Simulation summary

Compound & Symmetry & Theory & Unscreened plasma energy of free electrons [eV] & Least unscreened plasma energy over polarisations [eV] & Lowest plasmon [eV] & Width of clear window above plasmon [eV] & Plasmonic quality −ε1/ε2 at 633 nm & Sunlight absorbed by an opaque piece [%] \\
\hline
N2ScZr & P4/mmm, no. 123 & DFT (r2SCAN) & 6.65 & 6.52 & 2.40 & 0.38 & 5.2 & 28 \\